Calculated properties

1. m-hafnium dioxide, substitutional Cr on the Hf site, overall spin moment 2 μB when the defect charge is +2, 1 μB when it is +1: HSE (remark: the same atoms are lower as another defect) mass-weighted displacement ΔQ between the charge states (+2/+1) 3.56 amu^½ Å, largest displacement of an atom between the charge states (+2/+1) 0.26 Å